Computed values

Calculations on the (001) surface of Ag3MnF7 (space group P4/mnc) (slab: large) with the study of adsorption in HSE06+D4 (starting from r2SCAN+rVV10's structures) yield a ΔE_ads(CO) at the HSE06-D4 level of -1.06 eV.
With DFT-r2SCAN, we obtain for rorisite (CaClF) a calculated band gap of 6.28 eV.
With the study of adsorption in BEEF-vdW (on RPBE's structures), we obtain for a (001)-oriented surface of Hf4NbN4 (space group I4/m) a σ_BEEF-vdW(ΔE_ads(O)) of 0.44 eV.
With DFT-r2SCAN, we obtain for LuMgGaS4 (space group Imma) a bulk modulus K of 73 GPa.